crystal	symmetry	case	method	electron work function [eV]
RhIr2 (10-11) surface	P-3m1	11.0 Å thick layer	GGA-PBEsol	5.35
FePt2Ni6	C2/m	(100) surface, 7.7 Å film	GGA-PBEsol	4.82
Sc2CoSi2	P4/mbm	(100) surface, 6.1 Å film	HSE06	3.34
CuIrSrO5 (110) surface	C2/c	10.1 Å thick layer	r²SCAN	4.76